Simulation summary

| Crystal | Space group | Case | Theory | Remark | Result |
|---|---|---|---|---|---|
| gaseous B(SH) | - | name: (sulfanyl)boron | binary-encounter-Bethe (BEB) theory on G0W0 levels//ωB97X-D3(BJ) | not checked against measurements | total electron ionization cross section at 10 eV 0.113 Å²; total electron ionization cross section at 12 eV 0.541 Å²; total electron ionization cross section at 15 eV 1.42 Å²; total electron ionization cross section at 20 eV 2.97 Å²; total electron ionization cross section at 30 eV 4.89 Å²; total electron ionization cross section at 50 eV 6.14 Å² |
| unsupported 6-cation-layer HfO2 (001) slab cleaved from the monoclinic P21/c phase | - | unpassivated slab, 2×1 in-plane supercell, 1 Zr in place of Hf per 53 Å², dopants in the second cation plane | r2SCAN+rVV10 | this method missed its lab check | segregation energy from the film's middle (negative if favorable) -0.019 eV per Zr |
| rock salt AlN with B on 8.33% of the cation sites and La on 8.33% of the cation sites | - | stress-free, one quasi-random Al40B4La4N48 cell | r2SCAN+rVV10 | this method missed its lab check | total energy relative to the wurtzite structure 425.2 meV per formula unit |
| In-doped CdTe (F-43m, 4.5×10²⁰ cm⁻³, 3.12% of Cd sites substituted) | - | neutral dopants in a periodic supercell, lattice constants fixed at the undoped r2SCAN+rVV10 values, without SOC | r²SCAN | not checked against measurements; its carriers are neither clearly free nor bound | doping-induced valence band edge shift (aligned at the host cores) -0.019 eV; VBM spectral weight 99 %; indium character of the valence band edge 0.2 %; spin splitting at the top of the valence band (E_minority − E_majority) 0.007 eV |
| wurtzite AlN | P63mc | Zr on Al's site next to interstitial N, charge -1, spin 1/2, about C1 symmetry | PBEsol on HSE06 geometries | this charge is never the stable one | summed spin population Σρ(Al) 0.09 electrons; summed spin population Σρ(N) 0.91 electrons; summed spin population Σρ(Zr) 0.00 electrons |
| cubic RuAl | Pm-3m | randomly distributed substitutional Nb on Al sites, 12% of Al sites, equivalent to 6.1 per 100 total lattice sites | PBEsol | - | atomic RMSD from ideal lattice sites 0.04 Å; peak principal strain w.r.t. the perfect crystal of equal volume, any cell, error up to 2 percentage points 0.2 % |
| amorphous In-Ga-Zn-O (In:Ga:Zn = 10:1:1) | - | In atom (bonded to 6 O at 2.11 to 2.41 Å), melt-quench model no. 6, without defects | HSE06 on r2SCAN geometries | such values missed their lab check, which had only other elements; a learned potential made the glass | QCC C_Q for In-115 354 MHz |
| amorphous In-Ga-Zn-O (In:Ga:Zn = 4:1:1) | - | O atom (bonded to 3 In and 1 Zn; 2.70 Å from the defect) at an O vacancy holding one H (charge +1; as H on metal; the missing O was bonded to 3 In; nearest metals In at 2.1 Å, In at 2.2 Å, In at 2.2 Å, In at 3.0 Å and In at 3.5 Å) | LAK on r2SCAN geometries | such values missed their lab check; a learned potential made the glass | ¹⁷O quadrupole coupling constant (C_Q) -1.17 MHz |
| reaction RhCp(CO)2* → Rh(CO)2* + (Cp)* on Rh(211) precovered with 7.9 O per nm² | - | 1.78 nm² of surface per periodic cell | harmonic transition-state theory on rev-vdW-DF2 | this method missed its lab check on clean surfaces' barriers; the layer rearranges into a higher form than its reference, and a lower one may exist; may be too fast, as any rise to the separated fragments isn't counted | log₁₀ of the reaction probability per gas-surface collision at 300 °C, without blocking by the layer 0.0 |
| hexagonal La2O3 | P-3m1 | Zr on La's site next to a vacancy of O, charge -2, spin 3/2, on the O site with 4 La at a mean 2.39 Å, about C3v symmetry, nucleus: O with 4 La at 2.35 to 2.43 Å, 2.39 Å from the atom with the most spin, mean of 6 alike | r2SCAN on HSE06 geometries | in a test radical the isotropic part was over 25% off the all-electron value | isotropic ¹⁷O hyperfine constant A_iso -1.14 MHz; uniaxial hyperfine constant b of the oxygen-17 nucleus (A∥ = a + 2b) -0.66 MHz |
| amorphous gallium-zinc oxide (5:1 Ga:Zn) | - | Zn atom (bonded to 3 O; 3.00 Å from the defect) at interstitial H (charge +1; as a hydroxyl; nearest metals Ga at 2.4 Å, Ga at 2.4 Å, Ga at 2.4 Å, Ga at 2.5 Å and Ga at 2.9 Å) | HSE06 on r2SCAN geometries | such values missed their lab check; a learned potential made the glass | QCC C_Q for Zn-67 45.2 MHz |
| formation of Al* and F* from AlF* on a Ni2Al3(10-11) slab with Al termination | - | - | harmonic transition-state theory on RPBE//rev-vdW-DF2 | - | base-10 logarithm of the forward reaction rate constant in s⁻¹ at 200 °C 3.7; base-10 logarithm of the forward reaction rate constant in s⁻¹ at 300 °C 5.3; base-10 logarithm of the forward reaction rate constant in s⁻¹ at 400 °C 6.3; log10 of the backward rate constant in site⁻¹ s⁻¹ at 300 °C and unit coverages 5.3; base-10 logarithm of the reactive sticking coefficient at 300 °C 0.0 |